Computed values

Compound	System	Theory	net unpaired spin on all arsenic atoms combined [electrons]	net unpaired spin on all chromium atoms combined [electrons]	net unpaired spin on all gallium atoms combined [electrons]
ZB GaAs	substitutional chromium impurity at the gallium site (CrGa), charge -1, spin 2, about Cs symmetry	r²SCAN on HSE06 geometries	-0.06	3.85	0.21